SCAN gives Mg$_{3}$TaRh$_{4}$ (R-3m) (remark: doubtful: it includes the strain energy of another functional's geometry) a formation energy of -0.7 eV/atom.
SevenNet-l3i5 (machine-learned potential) gives Na2SrSiO4 (I-42m) a formation energy of -2.4 eV/atom.
PBEsol predicts that Ga$_{2}$Al$_{5}$As$_{4}$Sb$_{3}$ (R3m) has a formation energy of -0.3 eV/atom.
In the lab, AgTlTe (Pnma) shows a formation enthalpy of -63.6 kJ/mol (298 K, EMF). rMS-RPBEl gives AgTlTe (Cmcm) (remark: doubtful: it includes the strain energy of another functional's geometry) a formation energy of -0.2 eV/atom.